First-principles data

At the r²SCAN+rVV10 level, a Cl atom (bonded to Al, and to Si of the surface) of intact adsorbed AlCl3 on bare Si0.5Ge0.5(100), with buckled dimers (p(2×2)) (coverage 0.82 per nm²) (remark: one random arrangement of the alloy) shows a Cl–Al bond length of 2.36 Å, a d(Cl–Si_surf) of 2.27 Å and a z coordinate relative to the highest non-hydrogen atom of the slab without adsorbate of 1.4 Å.